Calculated properties

Crystal  Space group  Theory  Compression modulus [GPa]
Al5InP6  C222  PET-OMAD-S (machine-learned potential)  80
CsRbIn2O2  Cm  PBEsol  24
CuGe2Te3  Imm2  PET-OMat-S (machine-learned potential)  44
AgLaSe3Sr  C2/m  PBEsol  49
As6Ga5In  P3m1  MACE-MPA-0+D3(BJ) (machine-learned potential)  69
BaMg4Sn2Si  P4/mmm  HSE06  46
ordered Cs0.5Rb0.5CdAs  P4mm  PBEsol  22
AlAs3Ga7N5  P3m1  r²SCAN  121
AuRh2Zr  P4/mmm  HSE06  213
InMgNi2  P4/mmm  PBEsol  121
ScPd  Pm-3m  PET-OMAD-S (machine-learned potential)  113
BrO3Rb  R3m  PBEsol  20
Mg2CdBN3  P63/mmc  PBEsol  104
Ni5V  Cmmm  PET-OMat-S (machine-learned potential)  201
Al4Se3SCl4  P1  rVV10  19
Al3Mg2Rh  R-3m  PBEsol  98
Al3As4B3Sb2  P3m1  PBEsol  80
AgBiBr6Fr2  Fm-3m  PET-MAD-S 1.6 (machine-learned potential)  27
ordered Hg0.25Zn0.75S0.75Te0.25  P3m1  PET-OMAD-S+D3(BJ) (machine-learned potential)  67
C6Ca2MgN6O6  R-3  PBEsol  72
Zn4SeTe3  P3m1  PBEsol  53
CuTi3  Pm-3n  N12  121
AlNbO4  Cmmm  PBEsol  221
ordered Mg0.25Cd0.25Hg0.5S  I-42m  PET-OMAD-S (machine-learned potential)  58
Pd3Se2  R32  HSEsol  109
GaAl2BAs4  R3m  PBEsol  79
Ca4MgSe5  R-3m  SevenNet-l3i5 (machine-learned potential)  51
Hf6In3Nb2V  Cmmm  PBEsol  116
Ga4La  I4/mmm  PBEsol  74
MoW3N8  P-6m2  HSE06  392
BiCoS  Pmn2_1  PET-OMat-S (machine-learned potential)  103
ordered Zn0.2Hg0.8S0.2Te0.8  Imm2  PBEsol  46